First-principles data

amorphous InGaZnO4 of low density (5.53 g/cm³), Zn atom (bonded to 5 O; 3.16 Å from the defect) at an O vacancy (charge 0; the missing O was bonded to 2 In and 1 Ga; nearest metals In at 1.5 Å, Ga at 1.7 Å, In at 2.5 Å, Zn at 3.2 Å and In at 3.5 Å); HSE06 on r2SCAN geometries (remark: such values missed their lab check; a learned potential made the glass; the sign means little, as η is near 1); ⁶⁷Zn quadrupole coupling constant (C_Q) 19.0 MHz
initially bare Mo(110), after adsorbing 1.2 Cl per nm², reaction Cl(g) → Cl(surface), 0.84 nm² cell; rev-vdW-DF2//r2SCAN+rVV10 (remark: r2SCAN+rVV10 missed its lab check); mean differential reaction energy over the range from zero to this coverage -4.43 eV
GaEt3 adsorbed on hydroxylated monoclinic HfO2(-111), with 2.3 terminal OH and 2.3 bridging OH per nm², molecular adsorption, coverage 0.76 nm⁻²; ωB97M-V//r2SCAN+rVV10 (remark: not checked against measurements); adsorbate binding energy Eb (more negative = stronger binding) -1.63 eV
Si (silicon), Tc_i, charge +1, atom: Si with 4 Si at 2.33 to 2.40 Å and 1 Tc at 2.43 Å, 2.4 Å from the defect; r2SCAN ΔSCF (remark: such values missed their lab check; one k-point can split like atoms by about 0.3 eV; the frozen core may make Si's shifts 10 to 20% too large); ΔEB(Si 2p) relative to the perfect crystal 0.65 eV; initial-state contribution to the Si 2p core-level shift relative to the perfect crystal 0.81 eV; final-state relaxation contribution to the Si 2p BE shift from the perfect-lattice value -0.16 eV
amorphous SiO2 with 4.1 OH/nm², reaction Ru(tmm)(CO)3 → Ru(tmm)(CO)2* + CO (Ru(tmm)(CO)3 = tricarbonyl(trimethylenemethane)ruthenium) at a full inhibitor layer of butyltrihydroxysilane (bound by Si(nBu)(OH)3 + H* → SiC4H11O2* + H2O; 2.8 per nm²), 1.45 nm² supercell, gas pressure 10 Pa; transition-state theory on rev-vdW-DF2//r2SCAN+rVV10 (remark: not checked against measurements; from a constrained structure, not a true saddle; one patch of a glass that a learned potential made; the final products' energy is unknown; the slab has a lower form; with estimated vibrations); log10 of the site-normalised net rate (s⁻¹) at 150 °C, parallel reactions not considered -37.8; log10 of the site-normalised net rate (s⁻¹) at 250 °C, parallel reactions not considered -30.9; log10 of the site-normalised net rate (s⁻¹) at 350 °C, parallel reactions not considered -26.2
SOCl2 adsorbed on bare Ru(0001), coverage 0.99 per nm², reacted: split into SO (on Ru) and 2 × Cl (on Ru), 2 S-Cl bonds opened; vdW-DF2; d_min(S_ads-Ru_surf) 2.40 Å
baddeleyite (zirconia), Li_Zr, net spin moment: 0 μB for charge -1, 1 μB for charge -2; HISS (remark: one charge is never the lowest (negative U); from an extrapolated curve; such values missed their lab check); E_rel (q = -1, from the q = -2 geometry) 3.81 eV; E_rel (q = -2, from the q = -1 geometry) 4.54 eV
TiN (100), bare, inhibitor layer of 1,2-ethanedithiol (bound by ethanedithiol → C2H5S2* + ½ H2), supercell area of 1.78 nm²; RPBE//r2SCAN+rVV10 (remark: r2SCAN+rVV10 missed its lab check on layers' densities and losses; its electronic state is in doubt); ΔE per molecule added, θ = 3.4 → 3.9 nm⁻² 0.99 eV